First-principles data

We ran M06-HF on CuAg₃Hg₂Si₂S₈ (space group P1) (under 1 GPa) and found that its calculated lowest direct bandgap is 7.032 eV.
We ran GGA-PBEsol on Mg₃Hg₃S₄Se₂ (space group P3m1) (remark: doubtful: the gap is so narrow that the bands may be inverted) and found that its average electron effective mass is 0.08 mₑ.
We ran GGA-PBEsol on Ce₂Cu₂O₂TeS (space group Imma) and found that its lattice constant a is 5.564 angstrom, its unit-cell parameter b is 5.679 angstrom, its unit-cell parameter c is 17.32 angstrom, its density is 7.268 g/cc and its average nearest-neighbor distance is 2.387 angstrom.
When Ti2CoNiSi2 (space group R3m) (+2% biaxial strain in the (0001) plane) is calculated with r2SCAN+rVV10 (remark: doubtful: the average over energy may be far from the value at the Fermi level itself, and can even change the other way), the electronic DOS in a window of about ±0.2 eV centered on the Fermi energy is 0.651 states/eV per atom.
We ran PET-OMat-S+D3(BJ) (machine-learned potential) on ordered InTe₀.₅Se₀.₅ (space group P3m1) and found that its min. optical phonon freq. at Γ (imag. as negative) is 19.62 cm⁻¹.
When Mg5RhAg (space group P4/mmm) is calculated with PET-OMAD-S (machine-learned potential), the bulk elastic modulus is 56 GPa.
We ran LDA on TcF₆ (space group R3̄) and found that its electronic DOS in a window of about ±0.2 eV centered on the Fermi energy is 1.701 states/eV per atom.
We ran GGA-PBEsol on NbCu₂Co (space group P4/mmm) and found that its min. optical phonon freq. at Γ (imag. as negative) is 111.4 cm⁻¹.
We ran r²SCAN on V₃MnIr₄ (space group Cmmm) (remark: doubtful) and found that its E_f is -0.6 eV/atom.
When BaOsF₆ (space group R3̄m) (under 5 GPa) is calculated with rMS-RPBEl, the calculated bandgap is 0.3 eV.
We ran BEEF-vdW on Rb2GeSb2 (space group Ibam) and found that its volume is 43 Å3/atom.
We ran HSE on Mg2BeZn2Te5 (space group I-4m2) (-0.8% uniaxial strain along [110]) (remark: doubtful: the cell may not be fully relaxed) and found that its mean transverse strain ε_trans is 0.180 %.